## NiAs-type NiTe (space group P63/mmc), +0.5% biaxial strain in the (0001) plane
PBEsol results
lattice parameter a: 3.993 angstrom
unit cell dimension c: 5.150 angstrom
mass density: 8.700 g/cm^3
average nearest-neighbor distance: 2.608 angstrom
d_min(Ni–first shell): 2.575 angstrom
longest Ni bond length in the first coordination shell: 2.641 angstrom
expt.: unstrained NiTe (NiAs type, P63/mmc): density = 8.37 g/cm³ (powder, X-ray density); unstrained NiTe (hexagonal, P63/mmc): a = 3.965, c = 5.365 Å

## Rb2AuGaCl6 (space group Fm-3m)
PBEsol results
lattice parameter a: 10.05 angstrom
mass density: 4.257 g/cm^3
average nearest-neighbor distance: 2.651 angstrom